Calculated properties

[r2SCAN meta-GGA] BaMg₃S₄ in Pm: decomposition energy ΔEd (compound minus competing phases) = 184 meV atom⁻¹
[r2SCAN meta-GGA] Zr7Ir3 in P4/mbm: computed bandgap = 0.00 eV
[r2SCAN meta-GGA] RbK₂TbCl₆ in R3: largest squared coupling factor of the longitudinal thickness mode = 14.5 %, e33,max = 0.42 C/m2, highest e31,f of a substrate-clamped film = 0.40 C/m2
[phonons alone in r²SCAN, at 300 K] Sn₄As₃ in R3̄m: r2SCAN electron mean free path at 300 K = 9.3 nm
[r²SCAN+rVV10] Ba₂NF in P3̄m1: crystallographic density Dx = 5.87 g/cm³, cohesive energy per atom = 4.56 eV/atom
[r2SCAN meta-GGA] YCuTe₂ in P3m1: high-frequency relative permittivity = 10.78
[r²SCAN+D4] AuTeBr₇ in Cm: magnetic moment per atom = 0.00 μB/atom
[r²SCAN+rVV10] Na₄ZnP₂ in R3̄m: V/N = 24.5 Å³ per atom